DFT results

Pd6Sb2P(10-10) (P-62m, hexagonal), t_film = 12.0 Å by r²SCAN => density of states N(E) averaged over approximately EF ± 0.2 eV 0.441 states/eV per atom
Pd2Ti (I4/mmm, tetragonal), Pd-site Nb (Nb_Pd), 1 out of 18 by BEEF-vdW => density of states N(E) averaged over approximately EF ± 0.4 eV 0.778 states/eV per atom
Ag2ClF2 (Fddd, orthorhombic), Cl-site Se (Se_Cl), 1 out of 6 by r²SCAN => density of states N(E) averaged over approximately EF ± 0.4 eV 0.506 states/eV per atom
Rh3Cr(311) (Pm-3m, cubic), t_film = 4.5 Å by r²SCAN (remark: doubtful) => density of states N(E) averaged over approximately EF ± 0.2 eV 1.005 states/eV per atom, spin polarization near EF 46.51 %, maximum local spin moment 2.261 Bohr magnetons
PtV2(001) (Fmmm, orthorhombic), t_film = 5.9 Å by r²SCAN => ⟨dNN⟩ 2.653 Å, vertical distance between the film's topmost and bottommost nuclei 3.876 Å, shortest interatomic distance d_min 2.653 Å
Hf2CSn (R-3m, rhombohedral), Hf-site Zr (Zr_Hf), 1 out of 14 by r²SCAN => unit-cell parameter a 3.353 Å, unit-cell edge length c 21.67 Å, average bond length at the dopant site (3 nearest neighbors) 2.318 Å, lattice volume change on a per-atom basis 0.297 %
La3Fe2Sn7 (P2/m), Ca substituting for La (next to 4 Fe and 10 Sn), 1 in 6 by r²SCAN (remark: doubtful: it includes the strain energy of another functional's geometry) => substitutional energy 0.80 eV
ULi2N2 (P-3m1, trigonal), N-site P (P_N), 1 out of 18 by HSE06 (remark: doubtful: it includes the strain energy of another functional's geometry) => substitutional energy 1.50 eV
Zr6B2CS3 (C2/m, monoclinic) by HSE06 (remark: doubtful: it includes the strain energy of another functional's geometry) => heat of formation -1.39 eV/atom
PdNbTi2(110) (P4/mmm, tetragonal), t_film = 6.7 Å by SOGGA (remark: doubtful: it includes the strain energy of another functional's geometry) => E_surf 2.32 J m-2
Mg5CdHg2Se8 (Cm) by HSE06 => CBM effective mass 0.14 m_0
Re3Fe3AlGa (Fmmm) by PET-OMat-S (machine-learned potential) => Debye temperature from elastic wave velocities 326.0 K
cubic aluminum arsenide(110), t_film = 16.1 Å by r²SCAN => ⟨dNN⟩ 2.442 Å, vertical distance between the film's topmost and bottommost nuclei 14.48 Å, shortest interatomic distance d_min 2.417 Å
SnIn2S (I-42d, tetragonal), Sn-site Sb (Sb_Sn), 1 out of 8 by r²SCAN+D3(BJ)+SOC => calculated HOMO-LUMO gap 0.000 eV
AlCu5Ni2Pt2(100) (C2, monoclinic), t_film = 6.3 Å by r²SCAN+rVV10 => density of states N(E) averaged over approximately EF ± 0.2 eV 0.554 states/eV per atom
Na3NbS2Se2 (Fmm2), Bi substituting for Se, 1 in 8 by PBEsol => substitutional energy 3.03 eV
ScLa3O6(010) (Amm2, orthorhombic), t_film = 18.7 Å by r²SCAN => E_surf 1.50 J m-2
Ge4Sn2SeTe5 (Cm, monoclinic) by PBEsol => volume 27.1 Å³/atom
Sc4BBrCl4 (C2/m), neutral Sc vacancy (next to 2 B, 2 Br and 2 Cl), 30-atom cell by HSE06 => density of states N(E) averaged over approximately EF ± 0.4 eV 0.199 states/eV per atom
Sn4Ge4S3Se5 (Pm, monoclinic), Se-site Cl (Cl_Se) (site 4 of 5), 1 out of 10 by vdW-DF3-opt1 => substitutional energy -0.22 eV
La5As4Bi(110) (I4/mmm, tetragonal), t_film = 9.3 Å by HSE12s (remark: doubtful: the gap is so narrow that the bands may be crossed or inverted) => calculated band gap 0.06 eV
Mg2CdSc6In3 (C2/m) by BEEF-vdW => heat of formation -0.29 eV/atom
Rb6TeSF2 (Fm-3m, cubic) by PET-MAD-S 1.6+D3(BJ) (machine-learned potential) (remark: doubtful: the cell and its end members may not have kept one structure) => energy relative to the composition-weighted average of Rb3TeF and Rb3SF in their Pm-3m forms 6.949 meV/atom
Cd2Mg2S3Te(11-20) (P3m1, trigonal), t_film = 10.5 Å by r²SCAN+D3(BJ) => ionization potential 5.51 eV